PET-MAD-S 1.6 (machine-learned potential) gives Ge7Si3 (space group Imm2, #44) a formation energy from the elements of 0.0 eV atom⁻¹. DFT-PBEsol predicts that Zn2Mg2BeTe5 (space group R3m, #160) (uniaxial strain ∥ [1-100]: +1.2%) has a c lattice constant of 53.56 Å, a crystal density of 4.751 g/cm3, an avg. NN distance r_NN of 2.612 Å, a smallest first-neighbour distance of tellurium of 2.422 Å, a longest Te–neighbour distance in the first coordination sphere of 2.784 Å and an average transverse strain of -0.340 %. r²SCAN+D3(BJ)-ATM predicts that TlCsO2 (space group R-3m, #166) (biaxially strained by -0.75% in the (0001) plane) has a calculated lowest direct bandgap of 1.656 eV. DD-r²SCANH predicts that Zr2NaKO6 (space group Cm, #8) has a calculated E_g of 6.5 eV. rev-vdW-DF2 predicts that Ni2Al3 (space group Cmmm, #65) has a calculated E_g of 0.0 eV. DFT-r2SCAN predicts that Pt3CuMo4 (space group Amm2, #38) has a volume per atom of 15 Å³/atom. rSCAN predicts that SnAgRbCl6 (space group P312, #149) has a volume per atom of 32 Å³/atom. evGW0@PBEsol predicts that CaHOI (space group P63mc, #186) (P = 1.5 GPa) has a calculated lowest direct bandgap of 5.519 eV. DFT-PBEsol predicts that PbNb2C (space group P63/mmc, #194) (remark: without LO-TO splitting) has a highest phonon wavenumber at q = 0 (without LO–TO splitting) of 645 cm⁻¹. DFT (LDA) gives RuO4 (space group I-42m, #121) (P = 3 GPa) a volume per atom of 12 Å³/atom. DFT-PBEsol predicts that NbTaBa2O7 (space group Cm, #8) has a bulk elastic modulus of 55 GPa. DFT (LDA) gives HgCs4P2 (space group R-3m, #166) a formation energy from the elements of -0.4 eV atom⁻¹.